{"formula": "cadmium orthoborate", "sg": "Pnnm", "case": "(001)-oriented surface, top layer Cd, then 2 O, from the bulk band edges", "xc": "r2SCAN", "ionization potential [eV]": 5.24}
{"formula": "LuGdO3", "sg": "Pnma", "case": "(100)-oriented surface, top layer 2 O, then GdO, from the bulk band edges", "xc": "HSE06", "ionization potential [eV]": 6.50}
{"formula": "tetragonal thallium monosulfide", "sg": "I4/mcm", "case": "(100)-oriented surface, top layer S, then 2 Tl, from the bulk band edges", "xc": "r2SCAN+rVV10", "ionization potential [eV]": 5.56}
{"formula": "HfGd2O5", "sg": "Cmcm", "case": "(110)-oriented surface, top layer 3 O, then Hf, from the bulk band edges", "xc": "r2SCAN", "ionization potential [eV]": 5.87}
{"formula": "Sr2MnSi2O7", "sg": "P-421m", "case": "(110) surface, ending in SiO over 2 O, from the bulk band edges", "xc": "HSE06", "ionization potential [eV]": 5.64}
{"formula": "SnZn2GeN4", "sg": "Pmn21", "case": "(110)-oriented surface, top layer GeN, then ZnN, from the bulk band edges", "xc": "r2SCAN", "ionization potential [eV]": 5.64}
{"formula": "Tm2SrS4", "sg": "Pnma", "case": "(001)-oriented surface, top layer S, then S and Sr, from the bulk band edges", "xc": "HSE06", "remark": "4f levels left out", "ionization potential [eV]": 6.37}
{"formula": "weberite-type La3TaO7", "sg": "Cmcm", "case": "(110) surface, ending in half a plane of O over 2 O and O, from the bulk band edges", "xc": "r2SCAN", "ionization potential [eV]": 6.50}
{"formula": "strontium thiogallate", "sg": "Fddd", "case": "(001)-oriented surface, top layer half a plane of Sr, then S, from the bulk band edges", "xc": "HSE06", "ionization potential [eV]": 5.01}
{"formula": "WMo2Se2S4", "sg": "P3m1", "case": "(0001) surface, ending in S over Mo, S and S, from the bulk band edges", "xc": "r2SCAN+rVV10", "ionization potential [eV]": 5.39}
{"formula": "Cs2Ge2Se5", "sg": "C2/c", "case": "(110)-oriented surface, top layer Cs, then Se and 2 Se, from the bulk band edges", "xc": "r2SCAN+rVV10", "ionization potential [eV]": 4.41}
{"formula": "Sr4AlNbO8", "sg": "P21/c", "case": "(102) surface, ending in O over Nb, from the bulk band edges", "xc": "r2SCAN", "ionization potential [eV]": 5.49}
{"formula": "MoZrSc2O8", "sg": "Cmmm", "case": "(100)-oriented surface, top layer O, then O, from the bulk band edges", "xc": "HSE06", "ionization potential [eV]": 8.17}
{"formula": "Ba2CaSnS4", "sg": "P2/m", "case": "(111) surface, ending in Ba2CaSnS4 over Ba2CaSnS4, from the bulk band edges", "xc": "r2SCAN+rVV10", "ionization potential [eV]": 3.74}
{"formula": "ordered In0.5Al0.5Sb", "sg": "P-4m2", "case": "(001)-oriented surface, top layer half a plane of In, then Sb, from the bulk band edges", "xc": "HSE06", "ionization potential [eV]": 4.67}
{"formula": "CaCoN", "sg": "P42/mmc", "case": "(001) surface, ending in half a plane of Ca over CoN, from the bulk band edges", "xc": "HSE06", "remark": "The ionisation energy lies outside the usual range, so it may be wrong", "ionization potential [eV]": 1.02}